[r2SCAN] Cs2Ba4CuZn4Ge4Si25 in No. 82: E_hull (compound itself excluded from the hull) = 25 meV/atom, D(EF) = 0.25 per eV per atom
[r2SCAN+U ΔSCF, scaled to measurement] Rb2LiGdH6 in No. 225: estimated lowest 4f→5d absorption energy of Ce³⁺ = 2.16 eV
[r2SCAN+rVV10] Li8Ge2TeSe7 in Pmn21: calculated band-gap energy = 2.13 eV
[r2SCAN] LaThGe2 in No. 63: net spin moment = 0.00 Bohr magnetons per atom
[HSE06+D3] Mg3RuI8 in No. 166: ΔEf = -0.96 eV atom⁻¹
[r2SCAN] Ni9Si in Cmmm: ρλ product = 8.8 10⁻¹⁶ Ω m², product of bulk resistivity and mean free path along the most favourable axis = 7.5 10⁻¹⁶ Ω m², resistivity × electron MFP, worst axis = 12.9 10⁻¹⁶ Ω m², degree of current spin polarization (negative when minority-spin dominated) = 38 %
[r2SCAN] hafnium(IV) nitride in No. 74: rigidity modulus = 98 GPa, Young modulus = 256 GPa
[r2SCAN] NaCo4As12 in No. 204: atomic volume = 16.6 Å3/atom
[r2SCAN] Ti5Ta3N8 in No. 229: rigidity modulus = 182 GPa, Young modulus = 456 GPa
[PBEsol] HfTi2Nb2C4As in No. 194: rigidity modulus = 155 GPa, Young modulus = 384 GPa
[HSE06] PbHf24Si7O64 in No. 111: calculated band-gap energy = 3.64 eV
[r2SCAN] LaNi2P2 in I4/mmm, (101) surface, no spin: work function φ = 4.52 eV
[r2SCAN+rVV10] NaNb4W2Bi in No. 129: rigidity modulus = 25 GPa, Young modulus = 68 GPa
[r2SCAN+D4] antimony selenobromide in No. 11: atomic volume = 30.2 Å3/atom
[r2SCAN] Hf2ZrGe3 in No. 62: calculated band-gap energy = 0.00 eV
[r2SCAN+rVV10] Cs6NaPb5Br18 in P-1, (001) surface: surface formation energy = 0.25 J m⁻²
[r2SCAN+rVV10] Bi3NbMoO8Cl4 in P21/m: ΔEf = -1.87 eV atom⁻¹
[rev-vdW-DF2] BiTcO5 in No. 2: ΔEf = -1.46 eV atom⁻¹
[r2SCAN] La2MgZrO6 in P21/c: atomic volume = 13.2 Å3/atom
[r2SCAN] La2Rh3Al in No. 166: net spin moment = 0.00 Bohr magnetons per atom
[r2SCAN+rVV10] RbCuSiS3 in No. 12: ΔEf = -0.88 eV atom⁻¹
[HSE06] ordered SnTe0.25S0.75 in No. 146: calculated smallest direct gap = 1.08 eV
[r2SCAN] Hf3CN in No. 160: ΔEf = -1.26 eV atom⁻¹
[r2SCAN] zinc tantalate in No. 150: rigidity modulus = 60 GPa, Young modulus = 161 GPa